First-principles data

[r2SCAN meta-GGA] Si4CSn2Ge (P1, No. 1), Cm chemical order, 67% hetero-pairs: mean density of states in a window of roughly ±0.4 eV centred on EF = 0.167 states/eV per atom, E − E(Cm order, 100% unlike pairs) = -0.945 meV atom⁻¹
[AM05] Zr4NiGa (P4/mcc, No. 124), under 6 GPa: mean density of states in a window of roughly ±0.4 eV centred on EF = 1.148 states/eV per atom
[SOGGA] Ni5AgIn9 (P31m, No. 157), (0001) plane strained biaxially by +2%, remaining dimensions unchanged: mean density of states in a window of roughly ±0.4 eV centred on EF = 0.339 states/eV per atom
[optB88-vdW] B2NSb (P3m1): mean density of states in a window of roughly ±0.4 eV centred on EF = 0.228 states/eV per atom
[r2SCAN meta-GGA] Ag2NiGeSe4 (Pmn2_1, No. 31): mean density of states in a window of roughly ±0.4 eV centred on EF = 0.673 states/eV per atom
[DFT-LDA] Co6Ni2SiGe3 (P3m1, No. 156): mean density of states in a window of roughly ±0.4 eV centred on EF = 0.988 states/eV per atom, maximum site-projected spin moment = 0.001 μB
[r2SCAN meta-GGA] ScCu4P2 (P42/mnm): mean density of states in a window of roughly ±0.4 eV centred on EF = 0.267 states/eV per atom
[optB86b-vdW] Cd4Ag4Bi3Sb (I4mm, No. 107): mean density of states in a window of roughly ±0.4 eV centred on EF = 0.338 states/eV per atom
[optPBE-vdW] V3Mn2ReCo3Pt3 (P-1, No. 2) (remark: doubtful): mean density of states in a window of roughly ±0.4 eV centred on EF = 0.837 states/eV per atom, spin polarization P close to the Fermi level = -2.14 %, maximum site-projected spin moment = 2.134 μB
[DFT-LDA] Cu2CoS3 (Pmmn, No. 59), under uniaxial strain of +1% in the [001] direction: mean density of states in a window of roughly ±0.4 eV centred on EF = 0.700 states/eV per atom
[DFT-LDA] Cr3SnO8 (P2): mean density of states in a window of roughly ±0.4 eV centred on EF = 0.444 states/eV per atom, spin polarization P close to the Fermi level = 96.83 %, maximum site-projected spin moment = 2.091 μB
[HSE06 hybrid DFT] InAl3As4 (Fmmm): mean density of states in a window of roughly ±0.4 eV centred on EF = 0.341 states/eV per atom